First-principles data

grain-boundary Hf in bcc Mo, S3 (112)[11̄0] symmetric tilt boundary, solute coverage of one atom per 0.73 nm² by RPBE (remark: only its sign in r2SCAN was checked against measurements) -> Rice-Wang strengthening energy per solute atom (positive = strengthening, negative = embrittling), solute in its most stable site on either fracture surface -0.50 eV
Al₃Sc(111)/SiO₂(0001) coincidence interface (α-quartz, O-terminated), Mn on Sc site, A = 0.87 nm² per solute, coincidence lattice of 3:4 surface meshes, azimuthal rotation 30°, SiO₂ strained by 1.7% and 1.7% by PBEsol (remark: the same calculation in r2SCAN missed its lab check; an idealized interface, with no sites tried inside the SiO2; the partner has distorted; a lower structure may exist; the conductor would break within itself first; the fracture surfaces are metastable; the bare oxygen-rich face may have a lower form) -> free-surface minus interface segregation energy per solute atom (Rice-Wang, negative = embrittling), with the solute on the Al₃Sc fracture surface -0.40 eV
H at the Σ3 (112)[1-10] symmetric tilt grain boundary in bcc W, one solute atom per 0.74 nm² by r2SCAN (remark: only its sign was checked against measurements) -> Rice-Wang strengthening energy per solute atom (positive = strengthening, negative = embrittling), solute in its most stable site on either fracture surface -1.36 eV, W_sep(segregated) − W_sep(clean), solute at the lowest-energy site on either fracture surface -0.30 J m⁻²
Al-site P at the symmetric tilt grain boundary with (101) boundary plane and [010] tilt axis in θ-CuAl₂, solute coverage of one atom per 0.92 nm² by RPBE (remark: not checked against measurements; a lower structure of the clean boundary exists) -> solute-induced change in the work of separation per solute atom in the Rice-Wang model, solute staying where cleavage leaves it (negative = embrittling) -0.30 eV
Ti substituting for Si at the (114)[1-10] symmetric tilt grain boundary in C11b WSi2, one solute atom per 0.82 nm² by PBEsol (remark: not checked against measurements) -> Rice-Wang strengthening energy per solute atom (positive = strengthening, negative = embrittling), solute in its most stable site on either fracture surface -0.27 eV
C at the (11-23)[1-100] symmetric tilt grain boundary in hcp Ru, one solute atom per 0.83 nm² by r2SCAN (remark: only its sign was checked against measurements; the host has moments that may be an artifact) -> Rice-Wang strengthening energy per solute atom (positive = strengthening, negative = embrittling), solute in its most stable site on either fracture surface -0.66 eV, W_sep(segregated) − W_sep(clean), solute at the lowest-energy site on either fracture surface -0.13 J m⁻²
interfacial H interstitial in the coincidence cell of tetragonal MoSi₂(110) on Ta-terminated WC-type TaN(0001), A = 0.71 nm² per solute, coincidence lattice of 4:9 surface meshes, azimuthal rotation 0.1°, TaN strained by 2.8% and 2.5% by RPBE (remark: the same calculation in r2SCAN missed its lab check; an idealized interface, with no sites tried inside the TaN; the conductor would break within itself first) -> free-surface minus interface segregation energy per solute atom (Rice-Wang, negative = embrittling), with the solute on the TaN fracture surface -1.54 eV
Cl substituting for Si at the coincidence interface of Si-terminated CoSi2(111) with Ti(0001), one solute atom per 0.86 nm², matched at 7:12 surface cells, rotated by 10.9°, Ti strained by -2.2% and -2.2% by r2SCAN (remark: this method missed its lab check; an idealized interface, with no sites tried inside the Ti; the partner has distorted; the fracture surfaces are metastable; the host has moments that may be an artifact; the interface was relaxed in a higher electronic state; the conductor would break within itself first) -> free-surface minus interface segregation energy per solute atom (Rice-Wang, negative = embrittling), with the solute on the CoSi₂ fracture surface -1.32 eV, solute-induced change in the work of separation per unit area, with the solute left on the CoSi₂ fracture surface -0.25 J m⁻²